Computed values

ωB97X-D3(BJ) gives gaseous CrI (name: chromium monoiodide) a Cr-I distance of 2.539 Å.